{"formula": "TaNb3C3", "sg": "R3m", "xc": "DFT-HSE06", "density of states within about 0.2 eV of the Fermi level [states/eV per atom]": 0.153}
{"formula": "HgMn3S2Te2", "sg": "Cm", "xc": "DFT (LDA)", "largest spin moment on one atom [μB]": 3.839}
{"formula": "ordered W0.5Mo0.5Ru", "sg": "Pmmm", "xc": "HISS", "theoretical band gap [eV]": 0.00}
{"formula": "TaTiN", "sg": "P-3m1", "xc": "DFT-PBEsol", "bulk modulus [GPa]": 242}
{"formula": "Pb3GeSe4", "sg": "R-3m", "case": "cell parameters taken from Pb3SnSe4", "xc": "DFT-PBEsol", "theoretical band gap [eV]": 0.16}
{"formula": "SiBr4", "sg": "I-42m", "case": "1 GPa", "xc": "HSE06+D3", "change in volume [%]": -14.05}
{"formula": "ordered Mg0.5Zn0.5S0.25Se0.75", "sg": "P3m1", "xc": "DFT-r2SCAN", "lowest optical phonon at the zone centre (negative if imaginary) [cm⁻¹]": 40.57, "mean electronic relative permittivity": 5.063, "long-wavelength refractive index (mean over directions)": 2.250, "birefringence (extraordinary less ordinary index)": -0.009}
{"formula": "Cs2NaInH6", "sg": "Fm-3m", "xc": "DFT-PBEsol", "lowest optical phonon at the zone centre (negative if imaginary) [cm⁻¹]": 74.60, "mean electronic relative permittivity": 4.148, "long-wavelength refractive index (mean over directions)": 2.037, "birefringence (extraordinary less ordinary index)": 0.000}
{"formula": "ordered Hf0.5Zr0.5Mo", "sg": "Fm-3m", "case": "cell parameters taken from HfTaMo2", "xc": "DFT-r2SCAN", "theoretical band gap [eV]": 0.00}
{"formula": "Zr2Al3", "sg": "P4/m", "xc": "DFT (LDA)", "volume [Å³/atom]": 17.7}
{"formula": "Sc4InAlN6", "sg": "Amm2", "xc": "WC", "remark": "doubtful: it includes the strain energy of another functional's geometry", "energy of formation [eV/atom]": -1.51}
{"formula": "Ag2HgSnS4", "sg": "I-42m", "xc": "optB88-vdW", "energy of formation [eV/atom]": -0.33}
{"formula": "NbRuNiCu", "sg": "Pmmm", "xc": "DFT-PBEsol", "remark": "without LO-TO splitting", "top optical phonon [cm-1]": 259}
{"formula": "LaAu2Zn3", "sg": "P6/mmm", "xc": "SevenNet-l3i5 (machine-learned potential)", "volume [Å³/atom]": 20.0}
{"formula": "TaMo5", "sg": "Cmmm", "case": "15 GPa", "xc": "DFT-HSE06", "lowest optical phonon at the zone centre (negative if imaginary) [cm⁻¹]": 176.6}
{"formula": "ordered Hg0.25Zn0.75Se", "sg": "P3m1", "xc": "DFT-HSE06", "theoretical band gap [eV]": 1.22}